Calculated properties

Compound & System & Method & Remark & Mean bond distance of the stretching bonds [Å] \\
\hline
α-cristobalite SiO$_{2}$(101) slab bearing 4.9 single silanols (≡Si-OH) per square nanometer of surface & band of the antisymmetric Si-O stretch of O bonded to Mg and two Si (mixed with the bend of OH bonded to Si; 2 modes per cell) at the reacting site before the step Mg-O-H* + Hf(NMe2)4 → Mg-O-Hf(NMe2)3* + HNMe2 (earlier: MgCp2 binds at O-H and loses Cp as CpH, then H2O replaces the grafted group's Cp with OH, releasing CpH), lateral cell size 1.6 nm² & rev-vdW-DF2 & other bonds also changed, which the equation doesn't show & 1.672 \\